Compound, System, Functional, Remark, "In 3d XPS binding energy shift from the pristine host (initial-state approximation, one atom 3.6 Å away from the defect center) [eV]", "P 2p XPS binding energy shift from the pristine host (initial-state approximation, one atom 3.7 Å away from the defect center) [eV]", "Indium 3d initial-state core-level shift (CLS) in binding energy with respect to the pristine crystal, for the one atom with the lower value among 2 inequivalent types 4.1 Å from the center of the defect [eV]", "Initial-state chemical shift of the indium 3d binding energy, referenced to the perfect lattice, for the atom with the higher value of 2 distinct kinds lying 4.1 Å from the centre of the defect [eV]", "Phosphorus 2p initial-state core-level shift (CLS) in binding energy with respect to the pristine crystal, for the one atom with the lower value among 2 inequivalent types 4.1 Å from the center of the defect [eV]", "Initial-state chemical shift of the phosphorus 2p binding energy, referenced to the perfect lattice, for the atom with the higher value of 2 distinct kinds lying 4.1 Å from the centre of the defect [eV]"
In1 P1, "magnesium–phosphorus complex (Mg_In–P_In), charge state -1", r2SCAN, "such values missed their lab check, which had only other elements; one k-point can split like atoms by about 0.3 eV", -0.07, -0.66, -0.53, -0.19, -0.76, -0.25